Calculated properties

Task: estimate the DFT-r2SCAN result for an O atom (of a hydroxyl; neighbours Zn at 1.97 Å (which has 4 O), In at 2.10 Å (5 O); H at 0.974 Å; 0.97 Å from the defect) at an O vacancy holding two H (charge +2; as one H on metal and a hydroxyl; the missing O was bonded to 3 In and 1 Zn; nearest metals Zn at 1.9 Å, In at 2.1 Å, In at 2.2 Å, Ga at 3.7 Å and In at 3.8 Å) in amorphous In-Ga-Zn oxide (In:Ga:Zn = 2:1:2) (remark: such values missed their lab check; a learned potential made the glass; the sign means little, as η is near 1).
Answer: NQCC C_Q for ¹⁷O 6.36 MHz and asymmetry η<sub>Q</sub> of the quadrupole coupling tensor 0.94

Task: estimate the DFT-r2SCAN result for an O atom (bonded to 2 In and 2 Zn at 2.00 to 2.18 Å) in amorphous oxide with a metal composition of In:Ga:Zn = 2:1:3 (defect-free, quenched sample 6) (remark: such values missed their lab check; a learned potential made the glass).
Answer: NQCC C_Q for ¹⁷O 1.76 MHz and asymmetry η<sub>Q</sub> of the quadrupole coupling tensor 0.35

Q: What does HSE06 on r2SCAN geometries give for an O atom (bonded to 1 In and 3 Zn; 3.19 Å from the defect) at interstitial H (charge -1; as a hydroxyl; nearest metals In at 2.4 Å, In at 2.6 Å, Zn at 2.7 Å, Zn at 2.7 Å and In at 2.8 Å) in amorphous In-Zn oxide (In:Zn = 2:1) (remark: such values missed their lab check; a learned potential made the glass; it may ionize in a larger cell; metals trap two of the electrons, and in HSE06 such forms are almost never as stable as charge +1)?
A: The NQCC C_Q for ¹⁷O is 1.43 MHz.

Task: estimate the LAK on r2SCAN geometries result for an O atom (bonded to 1 In and 2 Ga; 2.99 Å from the defect) at interstitial H (charge -1; as H on metal; nearest metals Ga at 1.5 Å, Ga at 2.6 Å, Ga at 2.9 Å, In at 2.9 Å and Ga at 3.0 Å) in indium gallium oxide (amorphous, 1 In per 1 Ga) (remark: such values missed their lab check; a learned potential made the glass; usually not the lowest form at this charge; includes a lasting rearrangement of the glass).
Answer: NQCC C_Q for ¹⁷O 5.01 MHz